DFT results

- LaLuO3/PbHf0.75Sn0.25O3 on BaSnO3(001): a dielectric-dependent hybrid + SOC hole barrier from the first layer into the second -0.251 eV, calculated first layer's gap 6.608 eV, calculated second layer's gap 3.322 eV
- crystalline Mo3WC4 on amorphous Al2O3 with 4.5 O/nm² between them: r2SCAN meta-GGA (remark: a learned potential made the glass) work function of the parted electrode 5.327 eV
- tin(100) in contact with scheelite-structured calcium molybdate (001): r2SCAN+rVV10 spacing 2.80 Å
- Mo_Co at the CoSi<sub>2</sub>(001)/Si(001) interface with 0.5 ML Co, 1.69×10¹⁴ per cm²: HSE06 hybrid DFT (remark: another sort of site lies lower; the contact is strongly strained; a lone dopant may differ; an idealized interface; the same calculation in r2SCAN failed its lab check) energy relative to the main interface site (in place of Co, in the first atomic layer of CoSi2) 0.00 eV, energy relative to the main interface site (as an interstitial, in the interface) -1.47 eV, energy relative to the main interface site (in place of Co, in the interior of CoSi2) 0.44 eV
- copper(001) in contact with B-type pentoxide-structured niobium pentoxide (100): r2SCAN+rVV10 (remark: this method failed a lab check: a work of adhesion's change between two substrates) work of separation 1.06 J/m², work of adhesion (at most twice the metal's surface energy) 1.06 J/m², contact angle 119 degrees
- monolayer MoSe2 on TiC(100): r2SCAN+rVV10 with HSE06 band edges (remark: this method failed a lab check: a barrier's change between two contacts, against spectra) electron barrier 0.746 eV, hole barrier 1.059 eV
- Hf<sub>2</sub>Ga<sub>3</sub>/gallium arsenide (100) interface: r2SCAN meta-GGA interface energy 0.80 J/m²
- Cr<sub>3</sub>Ga/diamond(110) interface: r2SCAN meta-GGA interface energy 3.97 J/m²
- film of lanthanum(0001) [P6<sub>3</sub>/mmc] on silicon nitride (0001) [P6<sub>3</sub>/m]: r2SCAN+rVV10 with HSE06 band edges (remark: this method failed a lab check: a barrier's change between two metals on one substrate) electron barrier 3.51 eV, hole barrier 2.28 eV
- I-42m Ag2BaGeS4(001) on Pca21 HfO2(100): r2SCAN+rVV10 work of separation 0.76 J/m², shortest distance across 2.64 Å, interface dipole -0.56 eV
- CuZn(110) in contact with wurtzite-structured aluminum nitride (11−20): r2SCAN+rVV10 (remark: this method failed its lab check) work of separation 1.56 J/m², work of adhesion (at most twice the metal's surface energy) 1.56 J/m², contact angle 92 degrees
- film of CaPdF<sub>6</sub>(12-32) [R-3] on magnesium telluride (10-10) [P6<sub>3</sub>mc]: r2SCAN+rVV10 work of separation 2.98 J/m², shortest distance across 1.83 Å, interface dipole 1.95 eV
- GaP0.25Sb0.75/CdS0.875Se0.125 on ZnS0.375Te0.625(110): HSE06 + SOC (remark: this method failed a lab check: barrier for electrons) electron barrier from the first layer into the second -0.718 eV
- Pnnm PtGe2(110) on Pca21 ZrO2(110): r2SCAN+rVV10 shortest distance across 1.89 Å, interface dipole 1.35 eV
- amorphous hafnium oxide/largely disordered zirconium trialuminide interface: r2SCAN with HSE06 band edges (remark: a learned potential made the glass; doubtful) hole barrier 4.398 eV
- I-42d AgInS2(101) on I-42d CuGaSe2(101), fit 2: r2SCAN+rVV10 with HSE06 band edges (remark: not checked against measurements) valence offset (film less substrate) -0.62 eV, conduction offset (film less substrate) -0.53 eV
- WIr<sub>3</sub>/AlGaAs<sub>2</sub>(110) interface: r2SCAN meta-GGA interface energy 1.48 J/m²
- amorphous-SiO<sub>2</sub>/mostly crystalline HfO<sub>2</sub> interface with an oxide layer of Nb and B in a 75:25 ratio: r2SCAN meta-GGA (remark: a learned potential made the glass) threshold shift -0.247 V, added thickness 3.069 Å, energy per cation from its crystalline oxide 0.024 eV
- Nb<sub>3</sub>Sb/cadmium selenide (000-1) interface: r2SCAN meta-GGA interface energy 0.65 J/m²
- ZrGa<sub>2</sub>/O-terminated diamond(111) interface: r2SCAN meta-GGA interface energy -4.78 J/m²
- zinc germanium arsenide (101) [I-42d]/magnesium silicon arsenide (101) [I-42d], fit 2: r2SCAN+rVV10 (remark: not checked against measurements) valence offset (film less substrate) 0.65 eV, conduction offset (film less substrate) -0.20 eV
- palladium(111) in contact with trigonal boria-structured boron oxide (01−11): r2SCAN+rVV10 spacing 2.36 Å
- Pmmn RuB2(001) on Pm-3m BaZrO3(100): r2SCAN+rVV10 shortest distance across 2.11 Å, interface dipole 0.07 eV
- bilayer with indium monoselenide on top of mercuric iodide: r2SCAN+rVV10 binding energy 9.18 meV/Å², spacing 3.569 Å, interface dipole -0.011 eV